gaseous Co(iPr-amd)2, name: bis(N,N'-diisopropylacetamidinato)cobalt by G0W0@ωB97X-D3(BJ)//ωB97X-D3(BJ) (remark: not checked against measurements) -> EB of occupied level 37 (numbered from the HOMO, degenerate levels grouped) 16.0 eV, EB of occupied level 38 (numbered from the HOMO, degenerate levels grouped) 16.4 eV, EB of occupied level 39 (numbered from the HOMO, degenerate levels grouped) 17.1 eV, EB of occupied level 40 (numbered from the HOMO, degenerate levels grouped) 18.5 eV, EB of occupied level 41 (numbered from the HOMO, degenerate levels grouped) 19.8 eV, EB of occupied level 42 (numbered from the HOMO, degenerate levels grouped) 22.0 eV
a-TiSi2O6, one NH3 molecule, at one cell's bottleneck, in a ring of 1 Ti, 5 Si and 6 O atoms, centred 1.66 Å from the nearest atom of the undisturbed glass, closest contact H to O 1.76 Å, at the transition state by r²SCAN+rVV10 (remark: a learned potential made the glass; one of the path's saddles is unconfirmed, so the barrier may be too low; a lower path may be missing) -> 7th highest harmonic frequency of the guest (host atoms fixed) 760 cm⁻¹, 8th highest harmonic frequency of the guest (host atoms fixed) 610 cm⁻¹, 9th highest harmonic frequency of the guest (host atoms fixed) 420 cm⁻¹, 10th highest harmonic frequency of the guest (host atoms fixed) 390 cm⁻¹, 11th highest harmonic frequency of the guest (host atoms fixed) 250 cm⁻¹
amorphous LaAlO3 with one added Ni atom, averaged over cells with only the lowest-energy site of each counted by HSE06 on r²SCAN geometries (remark: not checked against measurements; a learned potential made the glass) -> (+3/+2) level relative to the valence band maximum 0.57 eV, (+2/+1) level relative to the valence band maximum 2.86 eV, (+1/0) level relative to the valence band maximum 3.67 eV
amorphous In-Ga-O with In:Ga = 3:1, O atom (bonded to 3 In; 3.92 Å from the defect) at interstitial H (charge -1; as H on metal; nearest metals In at 1.8 Å, In at 1.9 Å, Ga at 2.8 Å, In at 3.1 Å and In at 3.4 Å) by LAK on r²SCAN geometries (remark: such values missed their lab check; a learned potential made the glass; usually not the lowest form at this charge) -> ¹⁷O C_Q 4.75 MHz